Calculated properties

C (space group No. 227), substitutional Sn on the C site at the 90° Shockley partial dislocation, Burgers vector 1/6⟨112⟩, line along ⟨110⟩, glide plane (111), core structure: glide set, with the double-period reconstruction, one defect per 10.1 Å of line by HSE06 on r²SCAN geometries (remark: not checked against measurements) → equilibrium charge state q at the dislocation core for E_F = E_VBM + E_g/2 0.00 e, stable q (bulk site, E_F − E_V = E_g/2) 0.00 e, +1/0 charge-state transition energy at the dislocation core, referenced to the bulk valence band edge 0.30 eV, 0/-1 charge-state transition energy at the dislocation core, referenced to the bulk valence band edge 3.30 eV
amorphous In-Ga-Zn oxide (In:Ga:Zn = 1:4:1), O atom (bonded to 3 Ga; 3.15 Å from the defect) at an O vacancy (charge +2; the missing O was bonded to 2 In and 1 Ga; nearest metals In at 2.3 Å, Ga at 2.7 Å, In at 2.8 Å, Ga at 3.1 Å and Ga at 3.3 Å) by r2SCAN meta-GGA (remark: such values missed their lab check; a learned potential made the glass) → nuclear quadrupole coupling constant C_Q of ¹⁷O 6.23 MHz, asymmetry η_Q of the quadrupole coupling tensor 0.07
monoclinic HfO2 (space group No. 14), lanthanum-niobium pair (La_Hf–Nb_Hf), charge state 0 by r2SCAN meta-GGA (remark: such values missed their lab check) → initial-state O 1s core-level binding energy shift relative to the pristine crystal for an atom 4.3 Å from the defect center -0.15 eV
α-quartz SiO2(0001) slab terminated with 9.7 fluorine atoms per nm², etch step (*O)SiF3 + CF4(g) → *OCF3 + SiF4(g) (CF4 breaking the last Si-O back bond; once the site has reacted with 1 HF), cell area 1.44 nm² by RPBE//r²SCAN+rVV10 (remark: r2SCAN+rVV10 missed its lab check on barriers) → E_a (from the adsorbed state) 5.42 eV, transition-state energy relative to the separated reactants 5.54 eV, transition-state energy relative to the adsorbed products 5.46 eV, overall reaction barrier, taken as the greatest climb from any state to a later one on the energy profile including desorption 5.54 eV
1,5-cyclooctadiene adsorbed on Rh(100), cod: 1,5-cyclooctadiene by r²SCAN+rVV10//rev-vdW-DF2 (remark: the same calculation in rev-vdW-DF2 missed its lab check) → adsorption energy E_ads (negative = bound) -2.82 eV, energy of formation from CH4(g) and H2(g) 6.39 eV
the reaction SiF2CH3* → SiFCH3* + F* on Si-terminated ZrSi2(021) (axes c < a < b) by harmonic transition-state theory on optB88-vdW//rev-vdW-DF2 (remark: the same calculation in rev-vdW-DF2 missed its lab check on barriers) → log10(k_f/s⁻¹) at 200 °C 1.0, log10(k_f/s⁻¹) at 300 °C 3.0, log10(k_f/s⁻¹) at 400 °C 4.4, log10 of the reverse rate coefficient in s⁻¹ per surface site at 300 °C, for unit coverages of the reacting species 4.2
anatase (TiO2), vacancy on the titanium sublattice, spin state with total moment 2 μB for defect charge 0 and 1 μB for defect charge -1, metastable form of the defect at charge 0 by DD-r²SCAN (remark: one charge is never the lowest (negative U); one vibration describes it poorly; from an extrapolated curve; such barriers missed their lab check, and real ones can be far lower) → activation barrier for capture of an electron at charge 0, Marcus model 0.12 eV
vapor-phase conversion of Al(C2H5)3 to Al(CH3C(O)O)(C2H5)2 by protonolysis with CH3C(O)OH (byproduct C2H6) by CCSD(T)//ωB97X-D3(BJ) → enthalpy change from reactants to products at 298 K -235.0 kJ mol⁻¹
bond-breaking step N2H4* → NH2NH* + hydrogen adatom on ruthenium (10-15) with a preadsorbed NH density of 8.9 nm⁻², supercell area of 1.35 nm² by harmonic transition-state theory on r²SCAN+rVV10//rev-vdW-DF2 (remark: the same calculation in rev-vdW-DF2 missed its lab check on clean surfaces' barriers) → log10(k_f/s⁻¹) at 200 °C 6.3, log10(k_f/s⁻¹) at 300 °C 7.3, log10(k_f/s⁻¹) at 400 °C 8.1, log10 of the reverse rate coefficient in s⁻¹ per surface site at 300 °C, for unit coverages of the reacting species 5.1
first-order saddle point on the gas-phase ligand-exchange pathway from WH2F4 + SiH4 to WH3F3 + SiH3F, reaction path with 2S+1 = 1 by ωB97X-D3(BJ) (remark: a structure keeps a stray imaginary mode) → bond-forming Si···F distance 1.82 angstrom, MBO(Si···F) for the bond being formed 0.61
clean hexagonal La2O3(0001), ordered monolayer of the carboxylic acid C13H26O2 (R-COOH → RCOO* + H*, R = dodecyl, H* on a surface anion), areal density 2.99 nm⁻², 2-molecule supercell by optB88-vdW on rev-vdW-DF2 geometries (remark: not checked against measurements; includes a rearrangement of the surface) → per-molecule reaction energy ΔE_r (from the uncoated surface and gaseous reactant, ΔE_r < 0 favorable) -3.25 eV
amorphous phase of GeS2, one Xe atom by r²SCAN on r²SCAN+rVV10 geometries (remark: not checked against measurements; a learned potential made the glass) → solution energy at the most stable site (relative to the free gas, negative if bound, median of 5 cells) 0.19 eV